Computed values

ωB97M-V/SMD//B3LYP-D4 gives TS3 (aqueous Hf–O cleavage by H2PO4⁻, Hf(OH)3-OHf(OH)3 cluster model of HfO2) (3 further explicit waters, etchant at 1 mol/L, a path on which the metal first binds the new group; at this point: 2 H transfers) a bond order (Wiberg) of the Hf–O linkage to the departing fragment of 0.56, a charge of the central Hf in Knizia's intrinsic atomic orbital scheme of 1.68 e and a leaving-oxygen IAO charge of -0.87 e.